DFT results

## tetragonal Ag1 Lu1 O1 in No. 129
r2SCAN results
density of states N(E) averaged over approximately E$_{F}$ ± 0.2 eV: 0.151 states/eV per atom